{"compound": "monoclinic BaPO3", "space_group": "P2_1/c", "system": "-1.5% uniaxial strain along [100]", "method": "DFT-PBEsol", "longest Ba bond length in the first coordination shell [Å]": 3.002, "average lateral strain [%]": 0.501}
{"compound": "wurtzite CuI", "space_group": "P63mc", "system": "-0.8% uniaxial strain along [0001]", "method": "DFT (LDA)", "E_strained − E_unstrained [meV atom⁻¹]": 0.340, "uniaxial stress (+ tensile, − compressive) [GPa]": -0.518}